formula & symmetry & case & method & calculated electronic band gap [eV] \\
\hline
trigonal PbGe8Si3 & P3m1, no. 156 & at 1 GPa & MS2 & 0.00 \\